First-principles data

Task: estimate the DFT-r2SCAN result for Ca2TiRh5Si2 in P4/mbm.
Answer: number of electrons in occupied 3d states per Ti atom 2.7, Ti 3d-band center vs. E_F (occupied states) -2.32 eV, number of electrons in occupied 4d states per Rh atom 8.5, Rh 4d-band center vs. E_F (occupied states) -2.93 eV, number of electrons in occupied 3p states per Si atom 2.8 and Si 3p-band center vs. E_F (occupied states) -4.37 eV

Q: What does DFT-r2SCAN give for Au4GeBi2 in P21/m?
A: The number of electrons in occupied 6s states per Bi atom is 1.9, the Bi 6s-band center vs. E_F (occupied states) is -11.00 eV, the number of electrons in occupied 6p states per Bi atom is 3.1 and the Bi 6p-band center vs. E_F (occupied states) is -3.22 eV.

Task: estimate the DFT-r2SCAN result for Na2GeOS2 in Cmc21.
Answer: number of electrons in occupied 4s states per Ge atom 0.9, mean energy of the filled germanium 4s states measured from the valence band edge -9.10 eV, number of electrons in occupied 4p states per Ge atom 1.6, mean energy of the filled germanium 4p states measured from the valence band edge -5.37 eV, number of electrons in occupied 2p states per O atom 5.0 and mean energy of the filled oxygen 2p states measured from the valence band edge -3.76 eV

Q: What does DFT-r2SCAN give for chalcopyrite CuInSe2 in I-42d?
A: The number of electrons in occupied 3d states per Cu atom is 9.8, the Cu 3d-band center vs. E_F (occupied states) is -1.83 eV, the number of electrons in occupied 5s states per In atom is 1.1, the In 5s-band center vs. E_F (occupied states) is -6.63 eV, the number of electrons in occupied 5p states per In atom is 1.5 and the number of electrons in occupied 4p states per Se atom is 4.7.

Q: What does r²SCAN+rVV10 give for KScBr4 in C2/c?
A: The number of electrons in occupied 3p states per K atom is 6.0, the mean energy of the filled potassium 3p states measured from the valence band edge is -12.16 eV, the number of electrons in occupied 3d states per Sc atom is 1.5, the number of electrons in occupied 4p states per Br atom is 5.5 and the mean energy of the filled bromine 4p states measured from the valence band edge is -1.58 eV.

Task: estimate the DFT-r2SCAN result for GdTa3O9 in Pnma.
Answer: number of electrons in occupied 5d states per Gd atom 1.1, mean energy of the filled gadolinium 5d states measured from the valence band edge -3.19 eV, number of electrons in occupied 4f states per Gd atom 7.1, mean energy of the filled gadolinium 4f states measured from the valence band edge -2.76 eV, number of electrons in occupied 5d states per Ta atom 2.3 and mean energy of the filled tantalum 5d states measured from the valence band edge -4.20 eV

Q: What does DFT-r2SCAN give for Fe3CoAs8 in P2/m?
A: The number of electrons in occupied 4p states per As atom is 3.4 and the As 4p-band center vs. E_F (occupied states) is -3.96 eV.

Q: What does r²SCAN+rVV10 give for C9H8N4 in P42/n?
A: The number of electrons in occupied 2p states per C atom is 2.6, the mean energy of the filled carbon 2p states measured from the valence band edge is -3.02 eV, the number of electrons in occupied 1s states per H atom is 0.7, the mean energy of the filled hydrogen 1s states measured from the valence band edge is -4.02 eV, the number of electrons in occupied 2p states per N atom is 3.2 and the mean energy of the filled nitrogen 2p states measured from the valence band edge is -2.88 eV.

Task: estimate the DFT-r2SCAN result for La8CuAu2 in C2/m.
Answer: number of electrons in occupied 5d states per Au atom 9.4 and Au 5d-band center vs. E_F (occupied states) -4.98 eV

Task: estimate the DFT-r2SCAN result for Y6ZnSn2 in P-62m.
Answer: number of electrons in occupied 4d states per Y atom 2.1, Y 4d-band center vs. E_F (occupied states) -1.33 eV, number of electrons in occupied 3d states per Zn atom 9.9, Zn 3d-band center vs. E_F (occupied states) -6.94 eV, number of electrons in occupied 5s states per Sn atom 1.4 and Sn 5s-band center vs. E_F (occupied states) -7.35 eV

Task: estimate the DFT-r2SCAN result for TaNb2Mo5 in I4/mmm.
Answer: number of electrons in occupied 5d states per Ta atom 3.9, Ta 5d-band center vs. E_F (occupied states) -2.32 eV, number of electrons in occupied 4d states per Nb atom 4.2, Nb 4d-band center vs. E_F (occupied states) -2.23 eV, number of electrons in occupied 4d states per Mo atom 5.2 and Mo 4d-band center vs. E_F (occupied states) -2.29 eV

Task: estimate the r²SCAN+rVV10 result for KLiHfTe3 in P21/m.
Answer: number of electrons in occupied 3p states per K atom 6.0, mean energy of the filled potassium 3p states measured from the valence band edge -14.17 eV, number of electrons in occupied 5d states per Hf atom 2.7, number of electrons in occupied 5s states per Te atom 1.8, mean energy of the filled tellurium 5s states measured from the valence band edge -10.60 eV and number of electrons in occupied 5p states per Te atom 4.8

Task: estimate the DFT-r2SCAN result for RaLuSi4N7 in P63mc.
Answer: number of electrons in occupied 5d states per Lu atom 1.4, mean energy of the filled lutetium 5d states measured from the valence band edge -3.15 eV, number of electrons in occupied 4f states per Lu atom 14, mean energy of the filled lutetium 4f states measured from the valence band edge -2.55 eV, number of electrons in occupied 3p states per Si atom 1.1 and mean energy of the filled silicon 3p states measured from the valence band edge -4.85 eV

Task: estimate the r²SCAN+rVV10 result for Ba3MnThS6 in R-3c.
Answer: number of electrons in occupied 5p states per Ba atom 6.0, mean energy of the filled barium 5p states measured from the valence band edge -12.60 eV, number of electrons in occupied 3d states per Mn atom 5.3, mean energy of the filled manganese 3d states measured from the valence band edge -2.63 eV, number of electrons in occupied 6d states per Th atom 2.4 and number of electrons in occupied 5f states per Th atom 0.7

Task: estimate the DFT-r2SCAN result for Ba3Ga2N4 in C2/c.
Answer: number of electrons in occupied 5p states per Ba atom 5.9, mean energy of the filled barium 5p states measured from the valence band edge -12.43 eV, number of electrons in occupied 4s states per Ga atom 0.9, mean energy of the filled gallium 4s states measured from the valence band edge -7.35 eV, number of electrons in occupied 4p states per Ga atom 1.1 and mean energy of the filled gallium 4p states measured from the valence band edge -2.96 eV

Task: estimate the DFT-r2SCAN result for Y5ScAl4 in P4/mmm.
Answer: number of electrons in occupied 4d states per Y atom 2.2, Y 4d-band center vs. E_F (occupied states) -1.84 eV, number of electrons in occupied 3d states per Sc atom 1.7, Sc 3d-band center vs. E_F (occupied states) -0.88 eV, number of electrons in occupied 3p states per Al atom 2.2 and Al 3p-band center vs. E_F (occupied states) -2.15 eV

Task: estimate the DFT-r2SCAN result for K2PbBe2F8 in R-3m.
Answer: number of electrons in occupied 2p states per F atom 5.7 and mean energy of the filled fluorine 2p states measured from the valence band edge -2.10 eV

Q: What does r²SCAN+U give for LaMnF7 in P21/c?
A: The number of electrons in occupied 5d states per La atom is 0.8, the mean energy of the filled lanthanum 5d states measured from the valence band edge is -2.19 eV, the number of electrons in occupied 4f states per La atom is 0.2, the mean energy of the filled lanthanum 4f states measured from the valence band edge is -1.37 eV, the number of electrons in occupied 3d states per Mn atom is 4.5 and the mean energy of the filled manganese 3d states measured from the valence band edge is -3.32 eV.

Q: What does r²SCAN+rVV10 give for C3H2N2O3 in P21/c?
A: The number of electrons in occupied 2p states per C atom is 1.9, the mean energy of the filled carbon 2p states measured from the valence band edge is -6.34 eV, the number of electrons in occupied 1s states per H atom is 0.5, the mean energy of the filled hydrogen 1s states measured from the valence band edge is -8.11 eV, the number of electrons in occupied 2p states per O atom is 4.6 and the mean energy of the filled oxygen 2p states measured from the valence band edge is -3.14 eV.

Q: What does r²SCAN+rVV10 give for C10H14B2Cl4N2O4Pt in P-1?
A: The number of electrons in occupied 2p states per N atom is 3.4, the mean energy of the filled nitrogen 2p states measured from the valence band edge is -7.56 eV, the number of electrons in occupied 1s states per H atom is 0.6, the mean energy of the filled hydrogen 1s states measured from the valence band edge is -6.99 eV, the number of electrons in occupied 5d states per Pt atom is 8.6 and the mean energy of the filled platinum 5d states measured from the valence band edge is -1.57 eV.

Q: What does r²SCAN+rVV10 give for Ca5Sn2Sb6 in Pbam?
A: The number of electrons in occupied 5s states per Sn atom is 1.4, the mean energy of the filled tin 5s states measured from the valence band edge is -8.41 eV, the number of electrons in occupied 5p states per Sn atom is 2.6, the number of electrons in occupied 5s states per Sb atom is 1.7, the mean energy of the filled antimony 5s states measured from the valence band edge is -9.19 eV and the number of electrons in occupied 5p states per Sb atom is 4.2.

Q: What does DFT-r2SCAN give for inverse Heusler Mn2NiGe?
A: The number of electrons in occupied 3d states per Mn atom is 5.7, the Mn 3d-band center vs. E_F (occupied states) is -3.28 eV, the number of electrons in occupied 3d states per Ni atom is 8.9, the Ni 3d-band center vs. E_F (occupied states) is -2.11 eV, the number of electrons in occupied 4s states per Ge atom is 1.5 and the Ge 4s-band center vs. E_F (occupied states) is -9.99 eV.

Task: estimate the DFT-r2SCAN result for K3Cr11S18 in C2/m.
Answer: number of electrons in occupied 3p states per K atom 6.0, mean energy of the filled potassium 3p states measured from the valence band edge -13.83 eV, number of electrons in occupied 3d states per Cr atom 4.7, mean energy of the filled chromium 3d states measured from the valence band edge -2.19 eV, number of electrons in occupied 3p states per S atom 4.7 and mean energy of the filled sulfur 3p states measured from the valence band edge -2.94 eV

Task: estimate the r²SCAN+rVV10 result for C8H4Cu3IN8 in C2/m.
Answer: number of electrons in occupied 1s states per H atom 0.7, mean energy of the filled hydrogen 1s states measured from the valence band edge -6.90 eV, number of electrons in occupied 5p states per I atom 5.5 and mean energy of the filled iodine 5p states measured from the valence band edge -3.05 eV